Simulation summary

compound	space group	case	functional	remark	phonon thermal conductivity κph in the direction where it is highest, from the Boltzmann equation with r2SCAN at 300 K [W/(m·K)]	Tr(κL)/3 of the isotopically pure material at 300 K (BTE, r2SCAN functional) [W/(m·K)]	r2SCAN-BTE κl ∥ a at 300 K [W/(m·K)]	κL along b at 300 K (r2SCAN, phonon BTE) [W/(m·K)]	lattice contribution to the c-axis thermal conductivity at 300 K from Boltzmann transport theory at the r2SCAN level [W/(m·K)]
Al3AuTa2	P63/mmc, No. 194	temperature: 300	r2SCAN meta-GGA	without scattering by electrons; metallic, and in good metals electrons carry most of the heat; the lattice part leaves out scattering by electrons, so may be too high	13.71	11.43	10.29	10.29	13.71